Simulation summary

Formula  Case  Method  Remark  Activation barrier from the adsorbed reactant [eV]  Energy of the transition state relative to the gas-phase reactant [eV]
reaction AlH2(iPr-amd)* → AlH2* + iPr-amd* on Al-terminated θ-CuAl2(001)  iPr-amd: N,N'-diisopropylacetamidinate  r²SCAN+rVV10//rev-vdW-DF2  the same calculation in rev-vdW-DF2 missed its lab check; the barrier may be too low, as DFT didn't follow the whole path; DFT didn't follow the whole path  1.07  -1.14